Computed values

[HSE] Fe2Si (space group P-3m1, trigonal), +1.6% uniaxial strain along [0001], other dimensions held: DOS within ~0.2 eV of EF = 0.337 states/eV per atom, spin polarization near the Fermi level = -25.50 %, highest spin moment of any atom = 2.993 μ_B
[r²SCAN] Nb3Sb (space group Pm-3n), -2% uniaxial strain along [001]: DOS within ~0.2 eV of EF = 0.503 states/eV per atom, strain energy Es = 7.368 meV/atom, uniaxial normal stress (compression negative) = -6.290 GPa